MnPt3Ga2 [C2/m, No. 12] by r2SCAN meta-GGA => sizes of spin moments (with spin-orbit coupling, Mn) 3.98 μB
Sr2YZn6 [P6/mmm, No. 191] by r2SCAN meta-GGA => absorption of a small sphere in water (400 to 700 nm) 41 μm²/μm³, absorption of a small sphere in water (700 to 1350 nm) 4.9 μm²/μm³
InRh2Te3 [P-3m1, No. 164] by r2SCAN meta-GGA => reflectance (450 nm) 53 %, reflectance (550 nm) 52 %, reflectance (633 nm) 52 %, reflectance (650 nm) 52 %
Ni2Ru2Ir5 [P-1, No. 2] by r2SCAN meta-GGA => formation energy 0.02 eV/atom
MgZr4C2Bi [P-6m2, No. 187] by r2SCAN meta-GGA => states at Fermi level with spin-orbit coupling 0.53 per eV per atom
Y4Ge3S12 [R3c, No. 161] by r2SCAN meta-GGA => bulk modulus 57 GPa
Ag2PuF6 [Immm, No. 71] by r2SCAN meta-GGA => energy above hull 13 meV/atom, cohesive energy 4.28 eV/atom, density 7.06 g/cm³, formation energy with spin-orbit coupling -2.711 eV/atom
Ni4Pt2Ge [P1] by r2SCAN meta-GGA => magnetisation 0.33 T, spin polarisation at Fermi level -52 %
NiPdPtCu [I-4m2] by r2SCAN meta-GGA => site moments (Ni) 1.07 μB, site moments (Pd) 0.24 μB, site moments (Pt) 0.30 μB, site moments (Cu) 0.04 μB
MnCrS4 [C2/m] by r²SCAN+rVV10 => log moment slope with log volume 0.53, hydrostatic bulk modulus 43.2 GPa
MgAgSb [F-43m, No. 216] by r²SCAN shifted to the HSE06 gap => refractive index at long wavelengths 3.73, electronic permittivity 13.9, refractive index at 589 nm 4.04, onset of direct absorption at 1 per μm 0.97 eV, calculated onset above band gap 0.10 eV, onset of direct absorption at 10 per μm 1.74 eV
Sc3Au2Sn3 [P-62m, No. 189] by r2SCAN meta-GGA => reflectance (450 nm) 54 %, reflectance (550 nm) 53 %, reflectance (633 nm) 59 %, reflectance (650 nm) 60 %